At the HSE12 level, TiV2WN2 (Imm2) shows a calculated VBM–CBM gap of 0.00 eV. According to rVV10, a magnesium dopant on a molybdenum site in wolframite-type zinc molybdenum oxide (1 in 4) has a net spin magnetic moment per cell of 4 μ_B and a maximum site-projected spin moment of 0.678 μ_B.